Calculated properties

Calculations on Sr2O4H2 [C2/m] with DFT (r2SCAN) yield a net magnetic moment of 0.00 μB per atom.
Calculations on CuN2O6 [I41/a] with r2SCAN+U (remark: the magnetic order is undecided) yield a net magnetic moment of 0.11 μB per atom.
With r2SCAN+rVV10, we obtain for Al2Ga7Ti8Li2Na [Cmcm] a net magnetic moment of 0.00 μB per atom.
Calculations on corundum-type Ta2Mg4O9 with r2SCANh yield a net magnetic moment of 0.00 μB per atom.
Calculations on WMoTe4 [Pmn21] with r2SCAN+rVV10 yield a net magnetic moment of 0.00 μB per atom.
Calculations on Ir2MnHf [Fm-3m] with DFT (r2SCAN) yield a net magnetic moment of 1.25 μB per atom.
With DFT (r2SCAN), we obtain for Al7Cu24Ti [Fm-3m] a net magnetic moment of 0.00 μB per atom.
Calculations on RbSrLa(PO4)2 [P64] with DFT (r2SCAN) yield a net magnetic moment of 0.00 μB per atom.
With DFT (r2SCAN), we obtain for WClF3 [Immm] a net magnetic moment of 0.00 μB per atom.
With r2SCAN+U, we obtain for Ba16Ni15MnO32 [P2/m] (remark: the magnetic order is undecided) a net magnetic moment of 0.05 μB per atom.
Calculations on V2O5 [Fdd2] with r2SCAN+rVV10 yield a net magnetic moment of 0.00 μB per atom.
With r2SCAN+U+rVV10, we obtain for Cu11O12 [P-1] a net magnetic moment of 0.00 μB per atom.